DFT results

The recoil ejection of Br from the surface of initially bare monoclinic HfO2(-111), then modified (O replaced by 2 Br: 3.1 per nm²) (one trajectory with 4.961 eV imparted along the outward normal to the topmost atom, Br, held to the surface by 1 Br-Hf bond, 1.31 nm² surface cell at 0 K) was studied in r2SCAN molecular dynamics (remark: the fragment may still share charge with the slab where its flight was stopped), where its restoring force on the bromine atom at t = 15.94 fs equals 1.81 eV/Å, its restoring force on the bromine atom at t = 33.5 fs equals 1.51 eV/Å, its restoring force on the bromine atom at t = 51.5 fs equals 1.16 eV/Å, its restoring force on the bromine atom at t = 72.5 fs equals 0.79 eV/Å and its restoring force on the bromine atom at t = 93.49 fs equals 0.53 eV/Å.